{"compound": "AcMo(BO3)2", "space_group": "R-3", "method": "r2SCAN+U", "formation energy [eV/atom]": -2.89}
{"compound": "MnPd12Ga3 intermetallic", "space_group": "P4/mmm", "method": "r2SCAN meta-GGA", "formation energy [eV/atom]": -0.43}
{"compound": "hafnium titanium indium nitride (HfTiInN)", "space_group": "P-3m1", "method": "r2SCAN meta-GGA", "formation energy [eV/atom]": -1.16}
{"compound": "Li2Au intermetallic", "space_group": "Pnma", "method": "r2SCAN meta-GGA", "formation energy [eV/atom]": -0.46}
{"compound": "NbRuB3", "space_group": "Cmcm", "method": "r2SCAN meta-GGA", "formation energy [eV/atom]": -0.60}
{"compound": "zinc indium gallium oxide (Zn2InGaO5)", "space_group": "Cm", "method": "r2SCAN meta-GGA", "formation energy [eV/atom]": -1.81}
{"compound": "La3RhGa", "space_group": "C2/m", "method": "r2SCAN meta-GGA", "formation energy [eV/atom]": -0.58}
{"compound": "Pt2Cu2Ge", "space_group": "R-3m", "method": "r2SCAN meta-GGA", "formation energy [eV/atom]": -0.25}
{"compound": "La2Ag5Zn5", "space_group": "Pmmm", "method": "r2SCAN meta-GGA", "formation energy [eV/atom]": -0.26}
{"compound": "Ba2(C2O4)2·7H2O", "space_group": "C2/c", "method": "r2SCAN+rVV10", "formation energy [eV/atom]": -1.45}
{"compound": "Sc6Rh5Pt", "space_group": "Cmmm", "method": "r2SCAN meta-GGA", "formation energy [eV/atom]": -1.11}
{"compound": "Ti2NiRh intermetallic", "space_group": "P4/mmm", "method": "r2SCAN meta-GGA", "formation energy [eV/atom]": -0.57}
{"compound": "iridium platinum zinc germanide (IrPtZn4Ge2)", "space_group": "P-6m2", "method": "r2SCAN meta-GGA", "formation energy [eV/atom]": -0.28}
{"compound": "MgRhZn intermetallic", "space_group": "Amm2", "method": "r2SCAN meta-GGA", "formation energy [eV/atom]": -0.43}
{"compound": "Tb4SiBr6", "space_group": "Pbam", "method": "r2SCAN+rVV10", "formation energy [eV/atom]": -1.82}
{"compound": "Pt12ZnIn3 intermetallic", "space_group": "P4/mmm", "method": "r2SCAN meta-GGA", "formation energy [eV/atom]": -0.41}
{"compound": "Ni4Pt3 intermetallic", "space_group": "I4/mmm", "method": "r2SCAN meta-GGA", "formation energy [eV/atom]": -0.06}
{"compound": "calcium cadmium chloride (CaCd3Cl8)", "space_group": "R-3m", "method": "r2SCAN+rVV10", "formation energy [eV/atom]": -1.76}
{"compound": "Zr2SeS2", "space_group": "Immm", "method": "r2SCAN meta-GGA", "formation energy [eV/atom]": -1.72}
{"compound": "Cs2Cu2Sb2Se5", "space_group": "P-1", "method": "r2SCAN+rVV10", "formation energy [eV/atom]": -0.66}
{"compound": "Mo4Co2C", "space_group": "Fd-3m", "method": "r2SCAN meta-GGA", "formation energy [eV/atom]": -0.01}
{"compound": "titanium ruthenium antimonide (Ti4Ru7Sb6)", "space_group": "Im-3m", "method": "r2SCAN meta-GGA", "formation energy [eV/atom]": -0.29}
{"compound": "SrCaAg intermetallic", "space_group": "Pnma", "method": "r2SCAN meta-GGA", "formation energy [eV/atom]": -0.21}
{"compound": "LaYCo10 intermetallic", "space_group": "Pmmm", "method": "r2SCAN meta-GGA", "formation energy [eV/atom]": -0.02}
{"compound": "strontium manganese phosphide (SrMn3P2)", "space_group": "C2/m", "method": "r2SCAN meta-GGA", "formation energy [eV/atom]": -0.70}
{"compound": "sodium calcium ruthenium oxide (Na2CaRuO4)", "space_group": "Imma", "method": "r2SCAN meta-GGA", "formation energy [eV/atom]": -1.93}
{"compound": "C4H8CdCl2N8", "space_group": "P21/c", "method": "r2SCAN+rVV10", "formation energy [eV/atom]": -0.32}
{"compound": "yttrium iron silicide (YFe10Si2)", "space_group": "Immm", "method": "r2SCAN meta-GGA", "formation energy [eV/atom]": -0.19}
{"compound": "PbHBrF2", "space_group": "P21/m", "method": "r2SCAN meta-GGA", "formation energy [eV/atom]": -1.76}
{"compound": "Mg2HfZr4 intermetallic", "space_group": "Cmmm", "method": "r2SCAN meta-GGA", "formation energy [eV/atom]": 0.07}
{"compound": "La6Rh3Ag", "space_group": "P21/m", "method": "r2SCAN meta-GGA", "formation energy [eV/atom]": -0.58}
{"compound": "iron cobalt phosphide (FeCoP)", "space_group": "P4/nmm", "method": "r2SCAN meta-GGA", "formation energy [eV/atom]": -0.38}